Simulation summary

crystal & symmetry & theory & atomic volume [Å3/atom] \\
\hline
magnesium cadmium mercury selenide MgCd$_{2}$Hg$_{2}$Se$_{5}$ & I$\bar{4}$m2 & GGA-PBEsol & 28 \\